Computed values

When boron oxide in I-42d, No. 122 is calculated with r²SCAN, the high-frequency dielectric constant ε∞ (r2SCAN) is 1.64.

When Li4CoO4 in Cmcm is calculated with HSE06, the total magnetic moment per atom is 0.00 μ_B/atom.

We ran HSE06 on hafnium nitride chloride in R-3m, No. 166 and found that its calculated E_gap is 3.20 eV. In the lab, HfNCl (R-3m) shows a band gap of 3.5 eV (β, indirect, approximate).

We ran GGA-PBE on La4Pt3As2Te2 in Imm2 and found that its theoretical density is 9.09 g cm⁻³, its cohesive energy (E_coh) is 5.34 eV/atom and its Fermi-level density of states is 0.93 per eV per atom.

We ran r²SCAN+rVV10 on AgBiSeI2 in Cmcm, No. 63 and found that its total magnetic moment per atom is 0.00 μ_B/atom.

When Cs2MgSn in Cmcm, No. 63 is calculated with r²SCAN, the cell volume per atom is 48.1 Å^3/atom.

We ran r²SCAN+U on FeB3O6 in P6_3/m, No. 176 and found that its E_compound − E_competing phases is 60 meV/atom.

We ran GGA-PBE on U2N2Te in I4/mmm, No. 139 and found that its formation energy per atom is -1.32 eV/atom.